| Compound | Case | Functional | Remark | Result |
|---|---|---|---|---|
| the aqueous equilibrium [Co(OH)3(H2O)3] ⇌ [Co(OH)4(H2O)2]⁻ + H⁺ | - | DLPNO-CCSD(T)/CBS//B3LYP-D4 plus ωB97M-V/SMD solvation with no outer waters and a literature proton hydration energy | the same calculation in ωB97M-V/SMD missed its lab check; the method's mean absolute error on like measurements is 4.4 log units; a large T1 diagnostic | pKa value at 25 °C 15.0 |
| aqueous protolysis reaction [Cr(C6H5N3)(H2O)5]³⁺ ⇄ [Cr(C6H5N3)(OH)(H2O)4]²⁺ + H⁺ | ligand, in any protonation state: benzotriazole | ωB97M-V/SMD//B3LYP-D4 with no outer waters and a literature proton hydration energy | this method missed its lab check; the method's mean absolute error on like measurements is 4.1 log units | pKa value at 25 °C -5.4; ΔG°_rxn(25 °C) -30.7 kJ/mol |
| solution-phase equilibrium [TeF6(OH)]⁻ ⇄ [TeOF6]²⁻ + H⁺ (solvent: water) | - | PBE0-D3(BJ)/SMD//B3LYP-D4 with no outer waters and a literature proton hydration energy | the same calculation in ωB97M-V/SMD missed its lab check; the method's mean absolute error on like measurements is 4.1 log units | pKa value at 25 °C 4.2 |
| acid dissociation [Zn(OH)2(H2O)3] ⇌ [Zn(OH)3(H2O)]⁻ + H2O + H⁺ in aqueous solution | - | LC-ωPBE-D3(BJ)/SMD//B3LYP-D4 with no outer waters and a literature proton hydration energy | the same calculation in ωB97M-V/SMD missed its lab check; the method's mean absolute error on like measurements is 4.1 log units | pKa value at 25 °C 10.3 |
| solution-phase equilibrium [MoO3(OH)]⁻ ⇄ [MoO4]²⁻ + H⁺ (solvent: water) | - | LC-ωPBE-D3(BJ)/SMD//B3LYP-D4 with no outer waters and a literature proton hydration energy | the same calculation in ωB97M-V/SMD missed its lab check; the method's mean absolute error on like measurements is 4.1 log units | pKa value at 25 °C 11.8 |
| acid ionization [Ti(C2O4)(OH)2(H2O)2](aq) ⇌ H⁺(aq) + [Ti(C2O4)(OH)3(H2O)]⁻(aq) | ligand, in any protonation state: oxalate | LC-ωPBE-D3(BJ)/SMD//B3LYP-D4 with no outer waters and a literature proton hydration energy | the same calculation in ωB97M-V/SMD missed its lab check; the method's mean absolute error on like measurements is 4.1 log units | pKa value at 25 °C 1.5 |
| H⁺ release from [BiF(H2O)7]²⁺ yielding [BiF(OH)(H2O)3]⁺ + 3 H2O in water | - | ωB97M-V/SMD//B3LYP-D4 with 12 explicit outer waters | this method missed its lab check; the method's mean absolute error on like measurements is 1.6 log units | pKa value at 25 °C 3.6; ΔG°_rxn(25 °C) 20.4 kJ/mol |
| loss of H⁺ from [Zn(C2HO4)(H2O)4]⁺ to give [Zn(C2O4)(H2O)4] in water | ligand, in any protonation state: oxalate | ωB97M-V/SMD//B3LYP-D4 with 12 explicit outer waters plus a DLPNO-CCSD(T) correction found without them | the same calculation in ωB97M-V/SMD missed its lab check; the method's mean absolute error on like measurements is 1.9 log units | pKa value at 25 °C 0.1 |
| solution-phase equilibrium [Ni(C6H5O7)(H2O)3]⁻ ⇄ [Ni(C6H5O7)(OH)(H2O)2]²⁻ + H⁺ (solvent: water) | ligand, in any protonation state: citrate | ωB97M-V/C-PCM//B3LYP-D4 with no outer waters and a literature proton hydration energy | the same calculation in ωB97M-V/SMD missed its lab check | pKa value at 25 °C 15.4 |
| acid ionization [Ta(C3H2O4)(OH)3(H2O)](aq) ⇌ H⁺(aq) + [TaO(C3H2O4)(OH)2(H2O)]⁻(aq) | ligand, in any protonation state: malonate | PBE0-D3(BJ)/SMD//B3LYP-D4 with no outer waters and a literature proton hydration energy | the same calculation in ωB97M-V/SMD missed its lab check; the method's mean absolute error on like measurements is 4.1 log units | pKa value at 25 °C 3.6 |
| dissociation of [YCl2(H2O)6]⁺ into [YCl2(OH)(H2O)4], H2O and H⁺ in water | - | PBE0-D3(BJ)/SMD//B3LYP-D4 with no outer waters and a literature proton hydration energy | the same calculation in ωB97M-V/SMD missed its lab check; the method's mean absolute error on like measurements is 4.1 log units | pKa value at 25 °C 9.7 |
| the aqueous equilibrium [Sb(C2O4)(OH)(H2O)] ⇌ [Sb(C2O4)(OH)2]⁻ + H⁺ | ligand, in any protonation state: oxalate | PBE0-D3(BJ)/SMD//B3LYP-D4 with no outer waters and a literature proton hydration energy | the same calculation in ωB97M-V/SMD missed its lab check; the method's mean absolute error on like measurements is 4.1 log units | pKa value at 25 °C 3.4 |
| deprotonation of [CeCl(H2O)7]²⁺ in water to give [CeCl(OH)(H2O)6]⁺ and H⁺ | - | ωB97M-V/C-PCM//B3LYP-D4 with no outer waters and a literature proton hydration energy | the same calculation in ωB97M-V/SMD missed its lab check | pKa value at 25 °C 2.7 |
| acid ionization [Cu(SO4)(H2O)5](aq) ⇌ H⁺(aq) + [Cu(SO4)(OH)(H2O)4]⁻(aq) | ligand, in any protonation state: sulfate | r²SCAN-D4/SMD//B3LYP-D4 with 12 explicit outer waters | the same calculation in ωB97M-V/SMD missed its lab check; the method's mean absolute error on like measurements is 2.6 log units | pKa value at 25 °C 4.5 |
| deprotonation of [Ga(C2H7O7P2)(H2O)4]²⁺ in water to give [Ga(C2H6O7P2)(H2O)4]⁺ and H⁺ | ligand, in any protonation state: 1-hydroxyethane-1,1-diphosphonate | r²SCAN-D4/SMD//B3LYP-D4 with no outer waters and a literature proton hydration energy | the same calculation in ωB97M-V/SMD missed its lab check; the method's mean absolute error on like measurements is 4.0 log units | pKa value at 25 °C -6.8 |
| aqueous equilibrium [Ce(NH3)(H2O)8]³⁺ ⇌ [Ce(NH3)(OH)(H2O)6]²⁺ + H2O + H⁺ | - | r²SCAN-D4/SMD//B3LYP-D4 with 12 explicit outer waters | the same calculation in ωB97M-V/SMD missed its lab check; the method's mean absolute error on like measurements is 2.6 log units; Ce's f orbital was held fixed, which can move it by several kJ/mol | pKa value at 25 °C 7.4 |